Calculations on a film, in (100) orientation, of cobalt germanide (Co2Ge) (approx. thickness 7 Å, Ir instead of the outermost Co) with HISS yield a theoretical band gap of 0.00 eV.

Calculations on ordered Mg0.5Zn0.5O(100) (space group Pmmn, No. 59) (9.0 Å thick) with DFT (r2SCAN) yield an electron affinity of 3.64 eV.

With hybrid DFT (HSE06), we obtain for the point defect Gd_Nb in L12 Ru3Nb (sublattice concentration 1/8) (remark: doubtful: it includes the strain energy of another functional's geometry) a substitution energy of 1.97 eV.

With BEEF-vdW, we obtain for the (100) facet of TaV2Co5 intermetallic (space group I4/mmm, No. 139) (5.4 Å thick) a work function of 4.63 eV.

With r2SCAN+SOC, we obtain for the (11-20) facet of tantalum tungsten carbide (TaWC2) (space group P-6m2, No. 187) (4.4 Å thick) (remark: doubtful: it includes the strain energy of another functional's geometry) a surface energy of 3.39 J/m2.

With HSE06@PBE, we obtain for the (111) surface of Mg2Si (space group Fm-3m) (3.7 Å film) an electron affinity of 2.57 eV.

Calculations on Si2CGe(010) (space group C2/m, No. 12) (7.0 Å thick) with MACE-MPA-0 (machine-learned potential) yield a surface energy of 0.75 J/m2.

Calculations on the neutral point defect V_Mo (next to 2 Ir, 10 Mo and 2 Pt) in Mo12Ir2PtAl intermetallic (space group Pmm2, No. 25) (32-atom host supercell) with hybrid DFT (HSE06) yield a density of states within about 0.4 eV of the Fermi level of 0.646 states/eV per atom.

Calculations on Y6BS5(100) (space group C2/m, No. 12) (9.4 Å thick) with DFT-PBEsol yield a surface energy of 1.45 J/m2.

With hybrid DFT (HSE06), we obtain for CdHg3STe3 (space group Amm2) a formation energy of -0.33 eV/atom.

Calculations on Ru2IrCuAl2 intermetallic (space group P4/mmm, No. 123) with PET-MAD-S 1.6 (machine-learned potential) yield a lowest optical phonon at the zone centre (negative if imaginary) of 98.68 cm⁻¹.

With SevenNet-l3i5 (machine-learned potential), we obtain for the neutral point defect Ar_i in AlCaAsO (space group P63mc, No. 186) (relative to the pure elements, supercell of 32 atoms) a formation energy of 1.06 eV.

With hybrid DFT (HSE06), we obtain for the (010) surface of IrSi (space group P21/c) (15.9 Å film) a theoretical band gap of 0.00 eV.

Calculations on Ta2HfSiGe (space group Pmc21, No. 26) with hybrid DFT (HSE06) yield a theoretical band gap of 0.00 eV.

Calculations on the point defect Ga_Sb in A15 Ti3Sb (12.5% Ga doping) with DFT (r2SCAN) yield a lattice constant a of 5.190 Å, a mean distance from the doped site to its 12 nearest neighbours of 2.846 Å and a change in volume per atom of -0.973 %.

Calculations on the neutral point defect Ca_i in calcium ruthenium oxide (Ca2Ru2O7) (space group Imma, No. 74) (44-atom host supercell) with N12 (remark: doubtful) yield a density of states within about 0.4 eV of the Fermi level of 0.460 states/eV per atom, a spin polarisation near the Fermi level of 6.41 %, a net spin moment of the cell of 3.58 μB and a largest spin moment on one atom of 1.501 μB.

With DFT (LDA), we obtain for ordered Sn0.375Ge0.625Se (space group Cm, No. 8) an electron effective mass of 0.28 m_e.

Calculations on a film, in (010) orientation, of iron zirconium silicide (Fe2Zr3Si4) (≈8-Å-thick layer with the outermost Fe substituted by Cu, indices in the ordered crystal's lattice basis) with hybrid DFT (HSE06) yield a density of states within about 0.2 eV of the Fermi level of 0.317 states/eV per atom.

Calculations on Rb2Cs2OAt2(100) (space group I4/mmm, No. 139) (11.3 Å thick) with DFT-PBEsol yield an electron affinity of 1.92 eV.

With DFT (r2SCAN), we obtain for a (101) film of HfPt2 (about 13 Å thick ({301} on the underlying tetragonal axes), with Ni for the outermost Pt) a work function of 4.45 eV.

Calculations on the (110) facet of CaLaZnIn intermetallic (space group F-43m, No. 216) (8.0 Å thick) with r2SCAN+SOC (remark: doubtful) yield a density of states within about 0.2 eV of the Fermi level of 0.540 states/eV per atom.

Calculations on YSc2Ni3 intermetallic (space group P4/mmm, No. 123) with DFT (LDA) yield a density of states within about 0.2 eV of the Fermi level of 0.699 states/eV per atom.

With DFT (r2SCAN), we obtain for the (110) surface of Mg3TiNi4 (space group P4/mmm) (10.5 Å film) a surface energy of 1.50 J/m2.

With DFT (LDA), we obtain for the (100) surface of SrCoNiP2 (space group I-4m2) (7.6 Å film) a work function of 4.10 eV.

Calculations on the (010) surface of In4GaAs3Sb2 (space group Cm) (8.7 Å film) with hybrid DFT (HSE06) yield an electron affinity of 3.69 eV.

Calculations on the (100) facet of calcium thallium bromide (CaTl2Br4) (space group C2/m, No. 12) (12.2 Å thick) with r2SCAN+SOC yield an electron affinity of 2.88 eV.

With SOGGA, we obtain for double perovskite OsCoSr2O6(100) (space group I4/m, No. 87) (11.0 Å thick) (remark: doubtful: it includes the strain energy of another functional's geometry) a surface energy of 1.37 J/m2.

With DFT-PBEsol, we obtain for the (010) surface of LaYCo2 (space group Amm2) (8.0 Å film) a work function of 3.00 eV.

Calculations on I substituting for Se (site 4 of 7) in Hf4Se7Te (space group P3m1) (1 in 21) with rev-vdW-DF2 yield a substitution energy of 0.27 eV.

Calculations on the (11-20) facet of magnesium tin fluoride (MgSnF6) (space group R-3, No. 148) (13.3 Å thick) with HSE12 (remark: doubtful: it includes the strain energy of another functional's geometry) yield a surface energy of 0.74 J/m2.

Calculations on the point defect O_F in LiF2H (space group R-3m, No. 166) (sublattice concentration 1/16) with DFT-PBEsol (remark: doubtful: two programs disagree under PBEsol) yield a largest spin moment on one atom of 0.370 μB.

Calculations on F substituting for Cl (next to 1 Ag) in Cs2AgAuCl6 (space group I4/mmm) (1 in 24) with DFT-PBEsol yield a theoretical widest gap near the Fermi level of 1.496 eV and a theoretical gap between filled and empty levels of 0.601 eV.